formula	space group	theory	solar absorptance of an opaque sample [%]	fraction of daylight transmitted by a 10-nm-thick film [%]	hyperbolic bandwidth [eV]	interband ε2 averaged over 800–2500 nm
Bi2HgSr2	Cmc21, #36	r2SCAN+rVV10	57	23	0.00	5.5
CGe2ScY3	Immm, #71	r²SCAN	55	27	0.00	18
La2SiTe	R-3m	r2SCAN+rVV10	63	45	0.00	13
AlSiY	I41md, #109	r²SCAN	44	24	0.00	42
CdK4MgSn2	P-6m2, #187	r²SCAN	57	25	0.00	10
Cu2GeSeS2	Imm2	r²SCAN	69	54	0.00	4.6
NiP6Ru	C2/m, #12	r²SCAN	55	24	0.00	6.6
La2O5Sc2	Imma, #74	r²SCAN	80	74	0.00	4.2
BiCaMg2N	P4/mmm, #123	r²SCAN	64	42	0.00	5.5
BaAg2GeTe4	I222	r2SCAN+rVV10	69	43	0.00	1.0
AuGeP3Si	Cm, #8	r²SCAN	59	27	0.07	3.3
Ba3Mg4Si4	Immm, #71	r²SCAN	51	16	0.00	6.3